First-principles data

AcNi2Ge (space group R-3m) by r²SCAN => volumetric mass density 9.06 g/cc, formation energy ΔEcp relative to the most competing phases -6 meV per atom, cohesion energy 4.70 eV/atom, density of states at the Fermi energy 0.60 per eV per atom
Ba2InCrN4 (space group P-1) by r²SCAN => volumetric mass density 5.80 g/cc, cohesion energy 4.33 eV/atom, density of states at the Fermi energy 0.062 per eV per atom
CoPt2IrTe6 (space group P-1) by r2SCAN+rVV10 => volumetric mass density 10.31 g/cc, formation energy ΔEcp relative to the most competing phases 138 meV per atom, cohesion energy 4.23 eV/atom, density of states at the Fermi energy 0.37 per eV per atom
YFeScCrN4 (space group Imma) by r²SCAN => volumetric mass density 5.64 g/cc, formation energy ΔEcp relative to the most competing phases 153 meV per atom, cohesion energy 5.58 eV/atom, density of states at the Fermi energy 0.03 per eV per atom